Computed values

| Formula | Space group | Method | Remark | Total magnetic moment per atom [μB/atom] |
|---|---|---|---|---|
| KCaF3 | Pm-3m | DFT (r2SCAN) | - | 0.00 |
| Sb1 Si1 Ti6 | Pm$\bar{3}$ | DFT (r2SCAN) | - | 0.73 |
| perovskite MgCoH$_{3}$ | - | DFT (r2SCAN) | - | 0.00 |
| Cs2 Mn1 Na1 O4 | P2$_{1}$/m | r²SCAN+U | the magnetic order is undecided | 0.25 |
| Cl1 O1 Y1 | I4/mmm | optB86b-vdW | - | 0.00 |
| MnSc2CrN4 | C2 | HSE06+D3 | - | 0.00 |
| elpasolite Cs$_{2}$NaLuF$_{6}$ | - | hybrid DFT (HSE06) | - | 0.00 |
| Ge1 O6 Sn2 | P4$_{2}$/mnm | DFT (r2SCAN) | - | 0.00 |
| H1 Sb1 Zr3 | Pm$\bar{3}$m | DFT (r2SCAN) | - | 0.00 |
| Bi1 Mg1 Rh2 | Fm$\bar{3}$m | DFT (r2SCAN) | - | 0.22 |
| B3 H1 O5 | P2$_{1}$/c | DFT (r2SCAN) | - | 0.00 |
| Fe1 In2 Zr6 | P$\bar{6}$2m | BEEF-vdW | - | 0.00 |